Calculated properties

HSE06 hybrid DFT gives CdMg2CaTeSe3 (Immm) an orientationally averaged effective hole mass (harmonic average) of 0.488 mₑ. HSE06 hybrid DFT gives N substituting for O (site 5 of 5) in CaH2ZnSiO5 (Cc) (1 in 20) a computed ε(lowest unoccupied) − ε(highest occupied) of 2.653 eV, a cell spin magnetic moment of 1 Bohr magnetons and a largest local magnetic moment (spin contribution) of 0.596 Bohr magnetons. r²SCAN+SOC gives Al6ZnPdSr2 (R-3) an electronic density of states near the Fermi level (within about 0.4 eV) of 0.255 states/eV per atom. MACE-MPA-0 (machine-learned potential) predicts that a neutral N vacancy in Mn3AuN (Pm-3m) (35-atom cell, from the pure elements) (remark: not the ground state) has an energy of formation of 1.82 eV. r2SCAN meta-GGA predicts that the (100) surface plane of Sc4CS3 (I4/mmm) (7.6 Å film) has a vacuum work function of 2.81 eV. r²SCAN+SOC gives a tellurium atom occupying a selenium lattice site (Te(Se)) in ordered ScSe0.8S0.2 (I4/m) (1 in 12) (remark: doubtful: it includes the strain energy of another functional's geometry) a ΔE_sub of 1.34 eV. rVV10 gives a palladium atom occupying an antimony lattice site (Pd(Sb)) (site 2 of 2) in hexagonal GST-147 (1 in 16) (remark: doubtful) a ΔE_sub of 0.46 eV. r2SCAN meta-GGA predicts that a neutral O vacancy (site 4 of 6) in WTi3O8 (Pmm2) (24-atom cell) (remark: doubtful: the average over energy may be far from the value at the Fermi level itself, and can even change the other way) has an electronic density of states near the Fermi level (within about 0.4 eV) of 0.319 states/eV per atom. r2SCAN meta-GGA predicts that the (10-10) surface plane of Zn6Au3Ca2 (P-62m) (6.6 Å film) (remark: doubtful) has an electronic density of states near the Fermi level (within about 0.2 eV) of 0.392 states/eV per atom. PET-MAD-S 1.6 (machine-learned potential) gives the (110) surface of Pd4Au3 (Immm) (11.4 Å film) a surface energy γ of 1.26 J m⁻². r2SCAN meta-GGA gives a thin (110)-oriented layer of AlCuCoIr (about 8 Å thick, with Ni for the outermost Al) a net spin moment of 0.64 μB per atom. GGA-PBEsol predicts that a manganese atom occupying a vanadium lattice site (Mn(V)) (site 2 of 2) in ordered Ta1.5Nb0.5VC3 (P3m1) (1 in 8) has a ΔE_sub of 1.88 eV. r2SCAN meta-GGA predicts that the (110) surface plane of AlIr2W (P4/mmm) (6.0 Å film) has a vacuum work function of 4.92 eV. r2SCAN meta-GGA predicts that In2ZrSc9 (P4/mmm) has an electronic density of states near the Fermi level (within about 0.4 eV) of 1.282 states/eV per atom. r2SCAN meta-GGA gives a (001) film of Pt5Ni4 (about 8 Å thick ({210} on the underlying cubic axes), with Ir for the outermost Ni) a net spin moment of 0.53 μB per atom. HSE06 hybrid DFT gives a gallium atom occupying a tin lattice site (Ga(Sn)) in SnNi4Sr2As3 (P-4m2) (1 in 4) an electronic density of states near the Fermi level (within about 0.4 eV) of 0.425 states/eV per atom.